Simulation summary

Calculations on In₂GaP₃ in I4̄m2, tetragonal with DFT (PBE) yield a lowest optical phonon at the zone centre (negative if imaginary) of 63.98 cm⁻¹. With GFN1-xTB (tight binding), we obtain for ordered Si₀.₅Ge₀.₅ in Pmma, orthorhombic (sheared by +3.6% between the [010] and [100] axes) a lowest optical phonon at the zone centre (negative if imaginary) of 81.02 cm⁻¹. With SevenNet-l3i5 (machine-learned potential), we obtain for Nb3VO8 in C2/m a lowest optical phonon at the zone centre (negative if imaginary) of -84.87 cm⁻¹. With PET-OMAD-S (machine-learned potential), we obtain for β-MoSi₂ a lowest optical phonon at the zone centre (negative if imaginary) of 183.8 cm⁻¹. With DFT (PBEsol), we obtain for Ga₂NSb in P4̄m2, tetragonal a lowest optical phonon at the zone centre (negative if imaginary) of 70.26 cm⁻¹. With DFT (PBEsol), we obtain for TiNF in F-43m a lowest optical phonon at the zone centre (negative if imaginary) of 174.0 cm⁻¹, a mean electronic relative permittivity of 10.75, a long-wavelength refractive index (mean over directions) of 3.278 and a birefringence (extraordinary less ordinary index) of 0.000. Calculations on a two-dimensional structure of BP with r²SCAN+D3(BJ) yield a lowest optical phonon at the zone centre (negative if imaginary) of 310.1 cm⁻¹. With PET-OMat-S (machine-learned potential), we obtain for L12 PdCu3 in Pm-3m a lowest optical phonon at the zone centre (negative if imaginary) of 145.3 cm⁻¹. Calculations on TaSi3C4 in P3m1 with PET-MAD-S 1.6 (machine-learned potential) yield a lowest optical phonon at the zone centre (negative if imaginary) of 114.2 cm⁻¹. With PET-OMAD-S (machine-learned potential), we obtain for HfSi₅N₈ in Pm, monoclinic a lowest optical phonon at the zone centre (negative if imaginary) of 60.89 cm⁻¹. Calculations on RuNiSi4 in P4/mmm with MACE-MPA-0 (machine-learned potential) (remark: doubtful: it relaxed to a cell whose proportions differ from the given one's by over 8%) yield a lowest optical phonon at the zone centre (negative if imaginary) of 93.11 cm⁻¹. With EAM (force field), we obtain for Pt₃Au₅ in P4mm, tetragonal a lowest optical phonon at the zone centre (negative if imaginary) of 25.24 cm⁻¹. With MACE-MPA-0 (machine-learned potential), we obtain for PbSrHfTiO₆ in F4̄3m, cubic a lowest optical phonon at the zone centre (negative if imaginary) of -122.4 cm⁻¹. Calculations on BiGa₂N₃ in Cm, monoclinic with PET-MAD-S 1.6 (machine-learned potential) yield a lowest optical phonon at the zone centre (negative if imaginary) of 75.07 cm⁻¹. Calculations on CSi₅N₈ in I4̄, tetragonal with GFN1-xTB (tight binding) yield a lowest optical phonon at the zone centre (negative if imaginary) of 238.0 cm⁻¹. Calculations on ScAl3C3 in P-6m2 with DFT (PBEsol) yield a lowest optical phonon at the zone centre (negative if imaginary) of 108.4 cm⁻¹. Calculations on Au₂AgGa in P6̄m2, hexagonal with SevenNet-l3i5 (machine-learned potential) (remark: doubtful: it relaxed to a cell whose proportions differ from the given one's by over 8%) yield a lowest optical phonon at the zone centre (negative if imaginary) of 44.77 cm⁻¹. With PET-OMAD-S (machine-learned potential), we obtain for ordered Cd₀.₅Zn₀.₅S in P3m1, trigonal (lattice parameters set to CdZnSe₂ values) a lowest optical phonon at the zone centre (negative if imaginary) of 62.42 cm⁻¹. With DFT (r2SCAN), we obtain for In₂AlAs₂Sb in P3m1, trigonal a lowest optical phonon at the zone centre (negative if imaginary) of 37.22 cm⁻¹. Calculations on BiSbSeTe₂ in R3m, rhombohedral with PET-OMat-S+D3(BJ) (machine-learned potential) yield a lowest optical phonon at the zone centre (negative if imaginary) of 46.13 cm⁻¹. Calculations on ordered TiSi₀.₅Ge₀.₅ in P2/m, monoclinic (-1.5% isotropic strain within the (001) plane) with DFT (PBE) yield a lowest optical phonon at the zone centre (negative if imaginary) of 88.77 cm⁻¹. With DFT-LDA, we obtain for fct FePt a lowest optical phonon at the zone centre (negative if imaginary) of 169.5 cm⁻¹. With DFT (r2SCAN), we obtain for ordered Ge₀.₇₅Si₀.₂₅ in P6₃mc, hexagonal (sheared by +4.5% between the [0001] and [11̄00] axes) a lowest optical phonon at the zone centre (negative if imaginary) of 54.96 cm⁻¹. With DFT (PBEsol), we obtain for hcp Re a lowest optical phonon at the zone centre (negative if imaginary) of 87.35 cm⁻¹.